Calculated properties

crystal & symmetry & case & theory & result \\
\hline
Al$_{5}$N$_{3}$P$_{2}$ & I4/mmm, #139 & lattice fixed to that of Al$_{5}$N$_{3}$As$_{2}$ & SOGGA & theoretical E$_{g}$ 0.00 eV \\
GaIn3AlN5 & R3m & -2.25% uniaxial strain along [11-20] & PET-OMAD-S (machine-learned potential) & volume per atom 13.5 Å^3/atom \\